First-principles data

Formula	Space group	Functional	Theoretical E<sub>g</sub> (direct) [eV]	Theoretical band gap with SOC [eV]
lithium lanthanum aluminum selenide (LiLa<sub>6</sub>Al<sub>3</sub>Se<sub>14</sub>)	P3	HSE	3.02	2.63
aluminum tungsten oxide (Al<sub>2</sub>WO<sub>6</sub>)	P321	HSE	4.06	4.03